Calculations on the reaction O-[C8H11O2Si]* + MoO2Cl2 → O-MoOCl2(O[C8H11O2Si])* at a full inhibitor layer of trimethoxy(phenyl)silane (bound by SiPh(OMe)3 + H* → SiC8H11O2* + CH4O; 1.8 per nm²) on a-Al2O3 (7.2 OH/nm²) (lateral cell area: 1.11 nm²) with optB88-vdW//r2SCAN+rVV10 (remark: not checked against measurements; a higher saddle may lie on the way; an unconfirmed saddle; one patch of a glass that a learned potential made; the slab has a lower form) yield an energy of the transition state with respect to the separated reactants of -0.57 eV and an Ea from the adsorbed state of 0.25 eV. With optB88-vdW//r2SCAN+rVV10, we obtain for the reaction O-H* + MoCl5 → O-MoCl4* + HCl at a full inhibitor layer of 3-hexyne (bound by hexyne + H* → C6H11*; 2.7 per nm²), less one molecule per cell, on amorphous WO3 with 4.1 OH/nm² (model of the native oxide on W) (lateral cell area: 1.46 nm²) (remark: not checked against measurements; from a constrained structure, not a true saddle; one patch of a glass that a learned potential made; the products lie above the transition state) an energy of the transition state with respect to the separated reactants of -0.11 eV and an ETS(inhibited) − ETS(uninhibited), each at its best site of 0.27 eV.